DFT results

Crystal	Space group	Functional	R at λ = 450 nm [%]	R at λ = 550 nm [%]	R at λ = 633 nm [%]	R at λ = 650 nm [%]
niobium copper silicide (Nb4CuSi)	P4/mcc, #124	r2SCAN	54	59	60	59